* cubic scandium oxide (Ia-3), scandium vacancy paired with an oxygen vacancy (V_{Sc}–V_{O}), charge -3, on the Sc site with 6 O at 2.12 Å: r²SCAN (remark: the vacancy's electrons may be shared out unevenly) avg. Bader charge (2 Sc sites, 4.0 Å from defect center) 2.06 e
* Si(100)-(2×1):H with H–Si–Si–H dimers, O atom (bonded to H, and to Si of the surface) of intact adsorbed OH, coverage 0.85 per nm²: PBEsol ΔSCF on r²SCAN+rVV10 geometries (remark: its lab check passed, but had no case like this; a bond of the surface opens) O 1s core ionization energy (relative to the vacuum level of the surface with no adsorbate, calibrated using one experimental peak) 536.78 eV
* amorphous 2:1:3 indium-gallium-zinc oxide, O atom (bonded to 1 In and 3 Zn; 2.53 Å from the defect) at an O vacancy (charge 0; the missing O was bonded to 2 In and 2 Zn; nearest metals Zn at 1.4 Å, In at 1.8 Å, Zn at 1.9 Å, In at 2.5 Å and In at 3.5 Å): r²SCAN (remark: not checked against measurements; a learned potential made the glass; with the core hole its sign may differ) O 1s XPS binding energy shift (initial-state approximation) referenced to the mean of all O sites in the defect-free film 0.29 eV, initial-state oxygen 1s core-electron binding energy minus that of the same atom without the defect -0.21 eV
* amorphous 2:1:1 indium-gallium-zinc oxide, Ga atom (bonded to 4 O; 3.49 Å from the defect) at an O vacancy (charge 0; the missing O was bonded to 3 In and 1 Zn; nearest metals In at 1.8 Å, Zn at 2.1 Å, In at 2.3 Å, In at 2.3 Å and Ga at 3.3 Å): LAK on r²SCAN geometries (remark: such values missed their lab check; a learned potential made the glass) ⁷¹Ga NMR quadrupolar coupling parameter C_Q 17.8 MHz
* pristine Ru(0001), gain peak (mostly the antisymmetric C-H stretch of CH3 bonded to In) in the infrared difference spectrum (after less before, reacting groups only, field normal to the surface, 20 cm-1 line width) of the step InMe3 → InMe2* + Me*, 1.0 nm² cell: r²SCAN+rVV10 (remark: not checked against measurements; the product may have lower forms) IR intensity gained per cell (single-line equivalent at equal height) 9.0 km/mol
* gallium arsenide, oxygen-for-arsenic substitution paired with a gallium antisite on the arsenic site (O_{As}–Ga_{As}), charge -1, Cs symmetry, local vibrational mode: the highest of 2 found about its light atoms: PBEsol at r²SCAN's lattice vibrational wavenumber in the harmonic approximation using a cell with 64 sites and a single k point 381 cm-1
* platinum silicide (Pnma), freestanding [001]-oriented nanowire, 0.95 nm in diameter,, 28 atoms per repeat, as Pt14Si14, 300 K, current along the wire: PBEsol on rescaled r²SCAN geometries (remark: not checked against measurements; partly reconstructed from the ideal cut) ballistic conductance at E − EF = -0.2 eV 1.83 G₀, ballistic conductance at E − EF = -0.1 eV 1.33 G₀, ballistic conductance at E − EF = +0.1 eV 2.90 G₀, ballistic conductance at E − EF = +0.2 eV 1.78 G₀
* aqueous GaCl2(H2O)-OGa(OH)2(H2O) + HF + H3O⁺ reaction (Ga–O cleavage, Ga2O3 cluster model), 3 further explicit waters, etchant at 1 mol/L, its parts already together, a path on which the metal first binds the new group: PBE0-D3(BJ)/SMD//B3LYP-D4 (remark: this method missed its lab check; includes the metal's uptake of water; the metal may hold too few waters; forms with a further bridge, which can be much lower, were left out) relative Gibbs energy of the pre-reactive complex (25 °C, separated reactants as zero) -37.8 kJ/mol, Gibbs energy of activation Δ‡G for TS1 measured from the isolated reactants (formation of the Ga-F bond, 25 °C) -12.2 kJ/mol, intermediate free energy referenced to the free reactants (bond not yet broken, entering group other than water bonded to the metal, 25 °C) -31.4 kJ/mol, Gibbs free energy of the product complex relative to the separated reactants at 25 °C -25.3 kJ/mol
* CuAl2 (I4/mcm), V on Cu's site, rich limits set by the pure elements or spontaneous vacancies, ignoring other compounds: PBEsol on r²SCAN geometries (remark: not checked against measurements) solution energy of V under Cu-rich conditions, relative to bulk V 1.24 eV, solution energy of V under Al-rich conditions, relative to bulk V 0.71 eV
* H segregated at the Σ5 (210)[001] symmetric tilt grain boundary in fcc Al, one solute atom per 0.89 nm²: RPBE (remark: the same calculation in r2SCAN missed its lab check) solute trapping energy at the most stable trap site relative to an interstitial site in bulk Al, negative if trapped -0.29 eV
* clean monoclinic HfO2(001) slab, C atom (bonded to H and 2 C, and to Hf of the surface; one of 2 alike) of intact adsorbed Ru(EtCp)2, coverage 0.95 per nm²: PBEsol ΔSCF on r²SCAN+rVV10 geometries (remark: its lab check passed, but had no case like this; the surface is metastable, as it has a lower form; partly dissociated, with a bond stretched by over 18%; a bond of the surface opens) C 1s core ionization energy (relative to the vacuum level of the surface with no adsorbate, calibrated using one experimental peak) 289.84 eV
* niobium (Im-3m), mode I cleavage on (111), cut between atomic planes 0.95 Å apart: r²SCAN (remark: r2SCAN probably overstates the clean faces' magnetism) traction at a rigid opening displacement of 1.05 Å 29.1 GPa, traction at a rigid opening displacement of 1.4 Å 23.6 GPa, traction at a rigid opening displacement of 1.9 Å 14.0 GPa, traction at a rigid opening displacement of 2.6 Å 7.13 GPa, traction at a rigid opening displacement of 3.6 Å 2.63 GPa
* bilayer of GaSe-type Ga2SeTe (Se-Ga-Ga-Te from the bottom) on SnSe2 in AbC AccA stacking, sites lettered from the bottom, anions in capitals, strained to a common lattice: r²SCAN+rVV10 (remark: not checked against measurements) VBM at Γ relative to the vacuum level above -5.161 eV, VBM weight on layer 1 from the bottom 0.00 %, VBM weight on layer 2 from the bottom 100 %, E_CBM(M) − E_vac (top side) -4.880 eV, proportion of the conduction-band-edge state localised in layer 1 from the bottom 96 %, proportion of the conduction-band-edge state localised in layer 2 from the bottom 4 %
* ligand-exchange intermediate for IrCl3(g) + SiH(CH3)3(g) → IrHCl2(g) + SiCl(CH3)3(g), triplet, whose only reacting bonds are the old Ir-Cl and the new Ir-H: ωB97M-V//ωB97X-D3(BJ) (remark: not checked against measurements; strong spin-orbit coupling is left out) relative enthalpy at 298 K (vs. separated reactants) -132.5 kJ/mol
* amorphous 1:3:2 indium-gallium-zinc oxide, Ga atom (neighbours O at 1.86, 1.87 and 1.89 Å; H at 1.53 Å; nearest metal Zn at 2.86 Å; 1.53 Å from the defect) at an O vacancy holding one H (charge -1; as H on metal; the missing O was bonded to 2 Ga and 1 Zn; nearest metals Ga at 1.6 Å, Zn at 1.7 Å, Ga at 1.9 Å, Ga at 2.9 Å and Zn at 3.4 Å): LAK on r²SCAN geometries (remark: such values missed their lab check; a learned potential made the glass; it may ionize in a larger cell; metals trap two of the electrons, and in HSE06 such forms are almost never as stable as charge +1) ⁷¹Ga NMR quadrupolar coupling parameter C_Q -31.9 MHz, electric-field-gradient (EFG) asymmetry η 0.51
* gas-phase dissociative ionization e⁻ + WHEt5 → WHEt4 + C2H5⁺ + 2 e⁻: PBE0-D3(BJ)//ωB97X-D3(BJ) (remark: not checked against measurements) thermodynamic energy threshold E_thr at 0 K 9.62 eV
* alpha-quartz SiO2 (P3221), N on O's site next to interstitial F, net spin 1 μB at charge -1 and 0 μB at charge -2: r²SCAN + one-dimensional multiphonon theory with HSE06 coupling (remark: it has rearranged away from the named sites; the pair isn't bound at some charges; one vibration describes it poorly; the repulsion is overstated; depends on where the coupling is taken; such values missed their lab check badly, and real capture can be far faster) electron-capture cross section of the -1 charge state at 300 K, direct multiphonon process 7.2e-19 cm²
* magnesium oxide, lithium-for-magnesium substitution paired with an aluminum-for-magnesium substitution (Li_{Mg}–Al_{Mg}), charge 0, atom: Li with 6 O at 2.13 to 2.18 Å, part of the defect: r²SCAN ΔSCF (remark: such values missed their lab check, which had only other elements) Li 1s XPS chemical shift vs. Li on the Mg site (q = -1) 0.39 eV, initial-state term of ΔEB(Li 1s) (reference: Li on the Mg site, defect charge -1) 0.38 eV, Li 1s XPS shift due to final-state effects (referenced to lithium substituting for magnesium in the -1 charge state) 0.01 eV
* Al–N(CH3)3 bond cleavage in Al(N(CH3)3)* to give Al* + N(CH3)3* on the Al-terminated (100) surface of NiAl: r²SCAN+rVV10//rev-vdW-DF2 (remark: the same calculation in rev-vdW-DF2 missed its lab check) forward activation barrier from the adsorbed reactant 1.04 eV
* gallium nitride, calcium-for-gallium substitution (Ca_{Ga}), charge +1, spin 1, about Cs symmetry, nucleus: Ga with 4 N at 1.91 to 1.98 Å, 1.98 Å from the atom with the most spin, mean of 2 alike: r²SCAN on HSE06 geometries (remark: the isotropic part lacks core polarization; in a test radical the isotropic part was over 25% off the all-electron value) A_iso(⁶⁹Ga) -43.3 MHz, axial hyperfine coupling constant b of ⁶⁹Ga (with A∥ = a + 2b) 0.73 MHz
* tungsten migration along a Σ5 [001](310) symmetric tilt grain boundary of bcc-Mo: PBEsol (remark: the same calculation in r2SCAN missed its lab check) activation enthalpy of diffusion in the [001] direction, including any defect formation enthalpy 2.85 eV, activation enthalpy of diffusion in the [1-30] direction, including any defect formation enthalpy 3.39 eV, activation energy difference relative to bulk diffusion, along the easiest direction -1.62 eV, segregation-corrected activation energy difference, Qgb + E_seg − Q_bulk (easiest direction) -1.61 eV
* gallium antimonide, copper-for-gallium substitution (Cu_{Ga}), charge -2, no free-carrier scattering, 1e20 defects/cm³: PBEsol (partly with r²SCAN force constants) + T-matrix and Boltzmann transport (remark: the same calculation in r2SCAN missed its lab check on dopants that give free carriers; the defect's scattering is probably a little low; the host's gap nearly or wholly closes in this functional) relative reduction in κph (300 K) 19 %, defect contribution to the thermal resistivity at 300 K 7.7 m K/kW
* hydroxylated α-Al2O3(0001), with 15.3 bridging OH per nm², reaction O-H* + O-SiH3* → (O)2SiH2* + H2 (later ligand exchange; following O-H* + SiH3(NiPr2) → O-SiH3* + HNiPr2; the grafted Si is bonded to one O of the surface), 1.37 nm² cell: r²SCAN+rVV10 (remark: not checked against measurements) reaction energy to the separated products at the best site found -0.32 eV
* F-covered Si0.5Ge0.5(100) surface (2×1, 1 F on each dimer atom), etch step (*GeF)(*Si)2SiF + H(g) → (*Si)2SiHF + *GeF• (H• breaking the Si-Ge dimer bond, from the Si side), at a site with one Si that starts bonded to F at 1.60, Si at 2.35, Si at 2.36 and Ge at 2.47 Å, whose 2.47 Å bond breaks, 1.22 nm² cell: r²SCAN+rVV10 (remark: not checked against measurements; one random arrangement of the alloy) relative energy of the product (separated reactants = 0) -1.92 eV